{"formula": "ZnIn2SeS3", "sg": "P1", "xc": "r2SCAN", "E_form [eV/atom]": -0.8}
{"formula": "AgSn2Se3", "sg": "Immm", "xc": "r2SCAN+rVV10", "E_form [eV/atom]": -0.4}